triclinic NbBr5 in No. 2 by r2SCAN+rVV10 => electric field gradient Vzz at the Br site -27.49 10²¹ V/m², ηQ(Br) 0.24, ⁷⁹Br NQR frequency 103.6 MHz, quadrupole coupling constant (QCC) of bromine-79 205.2 MHz
cubic K2PtBr6 by r2SCAN => electric field gradient Vzz at the Br site 55.90 10²¹ V/m², ηQ(Br) 0.00, ⁷⁹Br NQR frequency 208.6 MHz, quadrupole coupling constant (QCC) of bromine-79 417.3 MHz
tetragonal Tl2PtBr4 in No. 139, element: Br by r2SCAN with spin-orbit coupling => electric field gradient Vzz at the Br site 36.18 10²¹ V/m², ηQ(Br) 0.10, quadrupole coupling constant (QCC) of bromine-79 270.0 MHz, ⁷⁹Br NQR frequency 135.3 MHz
orthorhombic BrF3 in No. 36 by r2SCAN+rVV10 => electric field gradient Vzz at the Br site -157.88 10²¹ V/m², ηQ(Br) 0.08, ⁷⁹Br NQR frequency 589.89 MHz, quadrupole coupling constant (QCC) of bromine-79 1178.45 MHz
hexagonal NbBr3 in No. 193 by r2SCAN+rVV10 => electric field gradient Vzz at the Br site -20.64 10²¹ V/m², ηQ(Br) 0.58, ⁷⁹Br NQR frequency 81.2 MHz, quadrupole coupling constant (QCC) of bromine-79 154.1 MHz
tetragonal CuGaBr4 in No. 112 by r2SCAN+rVV10 => electric field gradient Vzz at the Br site 35.22 10²¹ V/m², ηQ(Br) 0.64, ⁷⁹Br NQR frequency 140.1 MHz, quadrupole coupling constant (QCC) of bromine-79 262.9 MHz